{"compound": "a-InGaZnO4 (low density, 5.53 g/cc)", "system": "O atom (bonded to 2 In, 1 Ga and 1 Zn; to 2 In and 1 Ga without the defect; 3.41 Å from the defect) at interstitial H (charge -1; as a hydroxyl; nearest metals Ga at 2.4 Å, In at 2.8 Å, In at 2.8 Å, Ga at 2.9 Å and Zn at 2.9 Å)", "method": "LAK on r²SCAN geometries", "remark": "such values missed their lab check; a learned potential made the glass; it may ionize in a larger cell; metals trap two of the electrons, and in HSE06 such forms are almost never as stable as charge +1; includes a lasting rearrangement of the glass", "C_Q(¹⁷O) [MHz]": 3.62}